Calculated properties

Q: What does r2SCAN+rVV10 with HSE06 band edges give for V_{Cl} in C3H4BN2Cl3 [P-1, no. 2] (Wyckoff 2i, x = 0.26, y = 0.25, z = 0.94, at equilibrium with the decomposition phases)?
A: The formation energy at the VBM for charge state +1 is -0.27 eV, the formation energy at the VBM for charge state 0 is 2.98 eV and the formation energy at the VBM for charge state -1 is 5.45 eV.

Q: What does r2SCAN+rVV10 with HSE06 band edges give for As_{Te} in Rb2Te3 [Pnma, no. 62] (Wyckoff position 4c at (0.38, 0.25, 0.17), growth conditions giving the defect its lowest formation energy)?
A: The formation energy with the Fermi level at midgap is 0.52 eV.

Q: What does DFT-r2SCAN give for V_{Au}⁰ in AlTiAu2 [Fm-3m, no. 225] (Au-rich conditions)?
A: The formation energy is -0.22 eV.

Task: estimate the DFT-r2SCAN result for the (001) facet of WY2O6 [P2_12_12_1, no. 19] (outermost layer O, subsurface O).
Answer: computed band gap at the surface 3.37 eV

Task: estimate the r2SCAN with HSE06 band edges result for H_{i} in orthorhombic perovskite HfSrO3 [Pnma, no. 62].
Answer: transition level (+/-) above E_v 4.15 eV and transition level (+/-) below E_c 1.71 eV

Task: estimate the r2SCAN+U+rVV10 result for FeOHBr [C2/m, no. 12].
Answer: layer thickness between outermost atomic planes 3.75 angstrom, d_interlayer (bulk) 5.54 angstrom and distance of closest approach between atoms of different layers 2.72 angstrom

Q: What does DFT-r2SCAN give for the (001) facet of ScGe [Cmcm, no. 63] (outermost layer ScGe, subsurface ScGe)?
A: The isotropic part of the surface stress tensor (positive for tension) is 2.4 N/m.

Task: estimate the r2SCAN with HSE06 band edges result for Al on Be's site in BeCdGe2P4 [I-4] (in the growth that favours it most) (remark: further charges may be stable).
Answer: formation energy with the Fermi level at midgap 0.03 eV

Task: estimate the DFT-r2SCAN result for the (100) facet of Ga2Ir2Ba2B [C2/m, no. 12] (outermost layer Ga, subsurface Ir).
Answer: Δz of surface Ga (positive away from the slab center) -0.32 angstrom

Task: estimate the r2SCAN with HSE06 band edges result for O vacancy in TiNb3O6 [R-3] (site 18f at 0.03 0.21 0.67).
Answer: donor level (+/0) above E_v 0.31 eV and donor level (+/0) below E_c 1.05 eV

Q: What does DFT-HSE06 give for Zr on Al's site next to a vacancy of N in wurtzite AlN [P63mc]?
A: The binding energy of the complex for Fermi level at the valence band maximum (energy cost of separating the pair) is -1.51 eV, the binding energy of the complex for Fermi level in the middle of the gap (energy cost of separating the pair) is -0.18 eV, the binding energy of the complex for Fermi level at the conduction band minimum (energy cost of separating the pair) is 3.33 eV and the binding energy of the complex for neutral defects (energy cost of separating the pair) is 2.57 eV.

Task: estimate the DFT-r2SCAN result for a random substitutional alloy of Ru0.375Zr0.625O2 [Pbcn, no. 60].
Answer: alloy mixing energy E_mix 106.6 meV/atom, symmetric Margules parameter W 1.365 eV per shared site, ρ 5.95 g/cm3 and relative volume deviation from Vegard's law 5.4 %